First-principles data

- AuCd2AlTe4 (I-42m), fixed AgCd2AlTe4 cell: PBE0 theoretical E_gap 1.79 eV
- cesium lead iodide (Cmcm), fixed TlPbI3 cell: PBEsol theoretical E_gap 2.09 eV
- Ti2FePdSb2 (I-42d), at 2.5 GPa: PBEsol theoretical E_gap 0.78 eV
- orthorhombic tridymite (silica) (C2221), uniaxially strained by +1% along [100]: HSEsol theoretical E_gap 7.33 eV; vs experiment: unstrained SiO2 (amorphous): band gap 9.3 eV (photoconductivity)
- MgHgSi2As4 (Aem2): r2SCAN theoretical E_gap 0.39 eV
- C6H5PO3 (P21/m), at 1 GPa: r2SCAN+D3(BJ) theoretical E_gap 2.66 eV
- Ti6CoPt (I4/mmm), (001)-plane biaxial strain: -2%: MS-PBEl theoretical E_gap 0.00 eV
- Co2CuAl3 (P4/mmm), (100)-plane biaxial strain: +0.75%: AM05 theoretical E_gap 0.00 eV
- CaAg2C2O6 (P-3): HSE06 theoretical E_gap 3.96 eV
- ThZrTiO6 (Cm), ε = +1.6% along [100], all other strain components zero: DD-RSH-CAM+SOC theoretical E_gap 6.34 eV
- LaRhPtSi2 (P4/nmm): LDA theoretical E_gap 0.00 eV
- LaTaN2O (Fmmm): DD-RSH-CAM theoretical E_gap 1.48 eV; vs experiment: LaTaN2O (phase not stated): optical gap 2.0 eV (powder, diffuse reflectance onset)
- MoVS2Se2 (P-6m2): rMS-RPBEl theoretical E_gap 0.00 eV
- HgMn2Zn2STe4 (P1): PBEsol (remark: doubtful: the gap is so narrow that the bands may be crossed or inverted) theoretical E_gap 0.02 eV
- AgScSe2 (P42/m): PBEsol theoretical E_gap 1.85 eV
- Pt3Pd7 (Amm2): MN15-L theoretical E_gap 0.00 eV
- Cd6MgZnS6Se2 (Fmm2), (010)-plane biaxial strain: +3.6%: PBEsol theoretical E_gap 0.71 eV
- MoPt3 (Pm-3m), (001)-plane biaxial strain: -1.5%: AM05 theoretical E_gap 0.00 eV
- C14H4S12 (P21): HSE06+D3 theoretical E_gap 2.20 eV
- VSn2 (P6422), on the lattice of NbSn2: PBEsol+DMFT theoretical E_gap 0.00 eV
- NbZrPt2S8 (C2/m): HSE06 theoretical E_gap 0.00 eV
- Cd4HgZnTe6 (P3m1): r2SCAN theoretical E_gap 0.67 eV
- CaAgPb2 (P4/nmm): HSE06 theoretical E_gap 0.00 eV
- Sn3Pb3STe5 (Cm), -2.4% biaxial strain in the (001) plane: HSE06 theoretical E_gap 0.45 eV